Simulation summary

LAK ΔSCF on r2SCAN geometries predicts that an O atom (neighbours Zn at 1.84 Å (which has 4 O), In at 2.09 Å (5 O), In at 2.14 Å (5 O); 2.79 Å from the defect) at an O vacancy (charge +2; the missing O was bonded to 1 Ga and 3 Zn; nearest metals Zn at 1.8 Å, Ga at 2.0 Å, Zn at 2.8 Å, Zn at 2.8 Å and In at 3.5 Å) in amorphous InGaZnO4 with a low mass density of 5.24 g cm⁻³ (remark: not checked against measurements; a learned potential made the glass; includes a lasting rearrangement of the glass; without the cell's charged background, about 0.2 eV higher per unit of positive charge) has a ΔE_B(O 1s) with respect to the pristine-film O average of -0.34 eV.